Simulation summary

compound, symmetry, system, theory, result
In2N, "R-3m, rhombohedral", cell parameters taken from Sc2N, HSE06+D3(BJ), calculated band-gap energy 0.00 eV
Hf2Si, I4/mcm, -, r²SCAN+SOC, density of states within about 0.2 eV of the Fermi energy 0.366 states/eV per atom
InCu2Sn4, "R-3m, rhombohedral", +1% equibiaxial strain in (11-20), PET-OMAD-S (machine-learned potential), strain energy per atom 0.748 meV atom⁻¹; mean biaxial stress (tension positive) 0.567 GPa
BiTeF, P3m1, +1.6% uniaxial strain along [11-20], rVV10, "strain energy per atom 1.098 meV atom⁻¹; σ (uniaxial, tension positive) 0.842 GPa"